compound & symmetry & functional & result \\
\hline
Mg5Ir4Sn & C2/m & r2SCAN & interband contribution to ε$_2$ at 3 eV 9.8; interband contribution to ε$_2$ at 5 eV 7.8 \\
cubic platinum copper boride Pt$_6$Cu$_2$B & Fm$\bar{3}$m & r2SCAN & interband contribution to ε$_2$ at 0.5 eV 151; interband contribution to ε$_2$ at 0.75 eV 101; interband contribution to ε$_2$ at 1 eV 39; interband contribution to ε$_2$ at 1.25 eV 22; interband contribution to ε$_2$ at 1.5 eV 26; interband contribution to ε$_2$ at 2 eV 17 \\
tetragonal hafnium rhodium gallium boride Hf$_2$Rh$_5$GaB$_2$ & P4/mbm & r2SCAN & interband contribution to ε$_2$ at 3 eV 15; interband contribution to ε$_2$ at 5 eV 13 \\
orthorhombic La$_3$Ag intermetallic & Imm2 & r2SCAN & interband contribution to ε$_2$ at 3 eV 8.4; interband contribution to ε$_2$ at 5 eV 3.8 \\